First-principles data

## ScMg2SbO6 (R3, #146), neutral native scandium interstitial, 40-atom supercell, elemental reference states
DFT (PBEsol) results
formation energy E_f: 0.26 eV

## W2Ta3N5 (Amm2, #38), neutral nitrogen vacancy (site 1 of 5), 50-atom supercell, elemental reference states
DFT (r2SCAN) results
formation energy E_f: 2.32 eV

## TlKTe5 (Cm, #8), neutral native tellurium interstitial, 28-atom supercell, elemental reference states
DFT (PBEsol) results
formation energy E_f: 0.96 eV

## W7V (P4/mmm, #123), neutral tungsten vacancy (site 2 of 4), 32-atom simulation cell, V-rich chemical potentials
hybrid DFT (HSE06) results
remark: doubtful: it includes the strain energy of another functional's geometry
formation energy E_f: 4.84 eV

## SrCsF3 (P4/mbm, #127), neutral fluorine vacancy (4-fold site), 40-atom supercell, elemental reference states
DFT (r2SCAN) results
formation energy E_f: 6.56 eV

## Cu5Ni5Sc2 (Pmmm, #47), neutral scandium vacancy (next to 10 Cu and 8 Ni), 24-atom supercell, elemental reference states
DFT (PBEsol) results
formation energy E_f: 3.84 eV

## CuScY (P31m, #157), neutral yttrium vacancy, 27-atom supercell, elemental reference states
DFT (r2SCAN) results
formation energy E_f: 2.86 eV

## NiPtCo2Fe2 (P3m1, #156), neutral antisite cobalt on the platinum sublattice, 36-atom supercell, elemental reference states
r²SCAN+rVV10 results
formation energy E_f: 0.46 eV

## AgGa2Al5 (C2/m), neutral Ga vacancy, 32-atom cell, from the pure elements
DFT (PBEsol) results
formation energy E_f: 0.65 eV

## Ba2MgPd4Sb3 (P-4m2), neutral Pd vacancy (site 1 of 3), 40-atom cell, from the pure elements
DFT (r2SCAN) results
formation energy E_f: 1.06 eV

## Al4PAsSb2 (R3m), neutral Sb-on-Al antisite (next to 1 As and 3 P), 32-atom cell, from the pure elements
DFT (LDA) results
remark: doubtful: it includes the strain energy of another functional's geometry
formation energy E_f: 1.95 eV

## CdBa2Se2F2 (P-4m2, #115), neutral selenium vacancy, 28-atom supercell, elemental reference states
DFT (r2SCAN) results
formation energy E_f: 3.37 eV

## Mn3Rb2Se4 (Ibam, #72), neutral manganese vacancy (site 2 of 2), 36-atom supercell, elemental reference states
MACE-MPA-0 (machine-learned potential) results
remark: not the ground state
formation energy E_f: 0.57 eV

## AgRbSiF6 (P312, #149), neutral oxygen interstitial, 27-atom supercell, elemental reference states
DFT (PBEsol) results
formation energy E_f: 1.46 eV

## Cu6YGe2 (P4/mmm, #123), neutral copper vacancy (6-fold site), 36-atom supercell, elemental reference states
DFT (PBEsol) results
formation energy E_f: 0.79 eV

## AlAu4P10 (R3m, #160), neutral antisite aluminum on the gold sublattice (4-fold site), 30-atom supercell, elemental reference states
DFT (LDA) results
remark: doubtful: it includes the strain energy of another functional's geometry
formation energy E_f: 0.13 eV

## Al2GaInN4 (P3m1, #156), neutral nitrogen vacancy (site 5 of 8), 48-atom supercell, elemental reference states
N12 results
remark: doubtful: it includes the strain energy of another functional's geometry
formation energy E_f: 4.69 eV

## Zr3Hf4N7 (C2/m, #12), neutral nitrogen vacancy (site 2 of 4), 42-atom supercell, elemental reference states
DFT (r2SCAN) results
remark: doubtful
formation energy E_f: 3.56 eV

## beta-BiCsS2 (P21/c, #14), neutral sulfur vacancy (6-fold site), 32-atom supercell, elemental reference states
MACE-MPA-0+D3(BJ) (machine-learned potential) results
formation energy E_f: 1.81 eV

## Sn2SSe3 (P3m1, #156), neutral sulfur vacancy (site 1 of 2), 36-atom supercell, elemental reference states
r²SCAN+D3(BJ)-ATM results
formation energy E_f: 1.59 eV

## PdIrCa6Sr2 (Fm-3m, #225), neutral nitrogen interstitial, 40-atom supercell, elemental reference states
DFT (r2SCAN) results
formation energy E_f: -1.89 eV

## GeSi8C (Imm2), neutral Si vacancy (site 2 of 8), 50-atom cell, from the pure elements
hybrid DFT (HSE06) results
remark: doubtful: it includes the strain energy of another functional's geometry
formation energy E_f: 2.09 eV

## AlSc2Y (P4/mmm, #123), neutral aluminum vacancy, 32-atom supercell, elemental reference states
LDA+SOC results
formation energy E_f: 3.26 eV

## Zn5Cd2S6Te (R3m, #160), neutral copper interstitial, 42-atom supercell, elemental reference states
DFT (r2SCAN) results
formation energy E_f: 2.51 eV

## TaHf2Ge2 (P4/mbm, #127), neutral germanium vacancy, 30-atom supercell, elemental reference states
TM results
remark: doubtful: it includes the strain energy of another functional's geometry
formation energy E_f: 3.89 eV

## AlCuIrTi (F-43m, #216), neutral copper vacancy, 32-atom supercell, elemental reference states
DFT (r2SCAN) results
formation energy E_f: 0.32 eV

## Ga4InNAs4 (R3m, #160), neutral nitrogen vacancy, 40-atom supercell, elemental reference states
SCAN+rVV10 results
remark: doubtful: it includes the strain energy of another functional's geometry
formation energy E_f: 1.19 eV

## Y3Pd2Si3 (P21/m), neutral Si vacancy (4-fold site), 32-atom cell, from the pure elements
DFT (r2SCAN) results
formation energy E_f: 2.25 eV

## Mg5Sr2Si3 (P4mm, #99), neutral silicon vacancy (site 2 of 3), 30-atom supercell, elemental reference states
r²SCAN+D3(BJ)-ATM results
remark: doubtful: it includes the strain energy of another functional's geometry
formation energy E_f: 1.60 eV

## Ga3In5As8 (P3m1, #156), neutral antisite arsenic on the gallium sublattice, 32-atom supercell, elemental reference states
DFT (r2SCAN) results
formation energy E_f: 1.93 eV

## Ga2Sc4CN (P-3m1, #164), neutral antisite gallium on the scandium sublattice (next to 3 N), 32-atom supercell, elemental reference states
vdW-DF2 results
remark: doubtful: it includes the strain energy of another functional's geometry
formation energy E_f: 2.56 eV

## La7YCo3 (P3), neutral Co vacancy, 33-atom cell, from the pure elements
BLYP results
remark: doubtful: it includes the strain energy of another functional's geometry
formation energy E_f: 0.25 eV